Calculated properties

| Crystal | System | Theory | Remark | Energy of the substitutional Sn above the most stable state of Sn there [eV] | Energy of the pair of substitutional Sn and a vacancy on Cu sites above the most stable state of Sn there [eV] | Energy of the Sn interstitial or interstitialcy above the most stable state of Sn there [eV] |
|---|---|---|---|---|---|---|
| Sn transport along the coincidence interface of Cu(111) with β-Si$_{3}$N$_{4}$(0001) | lattices matched 9:1 by surface cells, in-plane rotation 0°, Si$_{3}$N$_{4}$ lattice strained to fit by -0.3% and -0.3% | RPBE | the same calculation in r2SCAN missed its lab check; an idealized interface | 0.00 | 0.21 | 0.40 |